First-principles data

## Si on the Al site at the coincidence interface between NiAl(110) and Ta-terminated TaN(0001) in the WC structure, solute coverage 1 atom per 1.51 nm², 13:20 coincidence cell, 16.1° rotation, TaN strained 1.5% and -0.6%
PBEsol results
remark: not checked against measurements; an idealized interface, with no sites tried inside the TaN
segregation energy from a substitutional site in bulk NiAl (negative if bound) (most stable site): -0.73 eV